Simulation summary

formula; symmetry; case; method; mean separation of the defect's carbon atom from 2 neighbouring oxygen atoms [Å]; total spin magnetic moment [Bohr magnetons]
monoclinic hafnium oxide; P2_1/c; C–Zr complex (C_O–Zr_Hf), charge state +3, 3-fold coordinated O site, C1 symmetry; r²SCAN; 1.400; 1